With rVV10, we obtain for WTa2S4Se2 (space group P3m1, No. 156) a formation energy of -0.91 eV per atom.